Calculated properties

Crystal  Symmetry  Case  Theory  Remark  Result
cubic TiC  -  Cr substitutional on Ti, 12.5% Cr  DFT-LDA  -  average DOS within approximately ±0.4 eV of the Fermi level 0.382 states/eV per atom
Sc2CoGa  #123  Rh substitutional on Co, 1 in 8  r²SCAN  -  average DOS within approximately ±0.4 eV of the Fermi level 0.435 states/eV per atom; spin polarization near E_F 22.75 %; net μ_spin per cell 6.213 μ_B; maximum spin magnetic moment on a single atom 1.500 μ_B
Ti3Co5  #65  Mo substitutional on Ti (8-fold site), 1 in 12  r²SCAN  -  average DOS within approximately ±0.4 eV of the Fermi level 0.587 states/eV per atom; spin polarization near E_F 11.90 %; net μ_spin per cell 8.867 μ_B; maximum spin magnetic moment on a single atom 1.255 μ_B
NbMo2Si6  C222  -  r2SCAN+D3(BJ)  -  average DOS within approximately ±0.4 eV of the Fermi level 0.252 states/eV per atom
Mg5VRh6  Cmmm  -  rev-vdW-DF2  -  average DOS within approximately ±0.4 eV of the Fermi level 0.488 states/eV per atom
Zr2TiNb3N6  #156  neutral Zr vacancy (site 2 of 2), 48-atom cell  r2SCAN+rVV10  -  average DOS within approximately ±0.4 eV of the Fermi level 0.352 states/eV per atom
Sr2Cu2ScAlN2  Imma  -  BLYP  -  average DOS within approximately ±0.4 eV of the Fermi level 0.256 states/eV per atom
Ru2Rh3CoAl6  I4/mmm  neutral Rh vacancy (8-fold site), 24-atom cell  HSE  -  average DOS within approximately ±0.4 eV of the Fermi level 0.180 states/eV per atom
Ga2AlN2As  #156  Cd substitutional on Al (3-fold site), 1 in 6  HISS  -  average DOS within approximately ±0.4 eV of the Fermi level 0.052 states/eV per atom
IrRh6Zn  #123  Ag substitutional on Rh (next to 4 Ir and 8 Rh), 1 in 24  DFT-LDA  -  average DOS within approximately ±0.4 eV of the Fermi level 1.075 states/eV per atom
Pt5SSe4Te5  #156  neutral interstitial Cu, 45-atom cell  optB88-vdW  -  average DOS within approximately ±0.4 eV of the Fermi level 0.397 states/eV per atom
TiIrCo4  #216  -  revTPSS  doubtful  average DOS within approximately ±0.4 eV of the Fermi level 1.186 states/eV per atom; spin polarization near E_F -56.32 %; maximum spin magnetic moment on a single atom 1.575 μ_B